At the HSE06 hybrid DFT level, vanadium on Mo's site beside O on Se's site in free-standing monolayer 2H-MoSe2 (remark: a hybrid suits the metal reservoir poorly; not checked against measurements) shows a formation energy when neutral (from bcc V, O2 gas, bcc Mo and solid Se) of -1.22 eV. At the HSE06 hybrid DFT level, Hf-site Zn in free-standing 1T-HfS2 single layer (remark: a lower bound, as the guest's own compounds aren't counted; not checked against measurements) shows a formation energy when neutral (Hf-rich, with Zn from hcp Zn) of 5.60 eV and a formation energy when neutral (S-rich, with Zn from hcp Zn) of 0.28 eV. According to rev-vdW-DF2, calcium atom replacing tungsten in a free-standing 2H-WSe2 monolayer (remark: a lower bound, as the guest's own compounds aren't counted; not checked against measurements) has a formation energy when neutral (W-rich, with Ca from fcc Ca) of 1.55 eV and a formation energy when neutral (Se-rich, with Ca from fcc Ca) of 0.07 eV. According to HSE06 hybrid DFT, substitutional Te at one S site next to a vacant S site in the same S plane of freestanding single-layer 2H-MoS2 (remark: a lower bound, as the guest's own compounds aren't counted; not checked against measurements) has a formation energy when neutral (Mo-rich, with Te from solid Te) of 0.99 eV and a formation energy when neutral (S-rich, with Te from solid Te) of 3.91 eV.